First-principles data

r²SCAN predicts that a Sr2CuZnO2Se2(10-10) slab (P3m1) (terminated by CuO (out of CuZnO2), with SrSe beneath and, on the other side, terminated by ZnO (out of CuZnO2), with SrSe beneath) has an average surface energy of the two slab faces of 0.54 J/m² and an isotropic part of the mean tensile surface stress of 0.0 N/m.
r²SCAN predicts that the (001) surface of Pd4Ge (Cmmm) (ending in Pd2Ge over 2 Pd and, on the other side, ending in 2 Pd over Pd2Ge) has an average surface energy of the two slab faces of 1.44 J/m² and an isotropic part of the mean tensile surface stress of 1.8 N/m.